Calculated properties

Bi2 Ca1 (Cmcm)
functional: revPBE+D3(BJ)
remark: doubtful: it includes the strain energy of another functional's geometry
ΔHf: -0.65 eV/atom

ordered Ni2Si0.5Ge0.5O4 (F-43m)
functional: DFT-PBE
ΔHf: -1.31 eV/atom